the coincidence interface of B20 CoSi(001) with Ta-terminated WC-type TaN(0001), matched at 8:21 surface cells, rotated by 0°, TaN strained by -0.5% and -1.5%
functional: DFT (r2SCAN)
remark: an idealized interface; the interface was relaxed in a higher electronic state
shortest Co-N distance across the interface: 3.55 Å
shortest Co-Ta distance across the interface: 2.39 Å
shortest Si-N distance across the interface: 3.57 Å
shortest Si-Ta distance across the interface: 2.43 Å